DFT results

| Compound | Symmetry | Case | Theory | Remark | Result |
|---|---|---|---|---|---|
| ordered Sc<sub>0.5</sub>Al<sub>0.5</sub>N | R3m | (11-20) face, 8.2 Å thick film | BLYP | - | E<sub>vac</sub> − E<sub>VBM</sub> 3.93 eV |
| Ga2PAs | Pmc21 | (110) surface, 3.4 Å film | PW91 | - | E<sub>vac</sub> − E<sub>VBM</sub> 5.51 eV |
| WSSe | P-6m2 | neutral missing tungsten atom (V<sub>W</sub>) (next to 6 S), cell size N<sub>atoms</sub> = 24 | LDA | doubtful | net magnetic moment of the simulation cell (spin only) 0.000 μ_B |
| gamma-InSe | R3m | - | SevenNet-0+D3(BJ) (machine-learned potential) | - | volume 29.8 A^3/atom |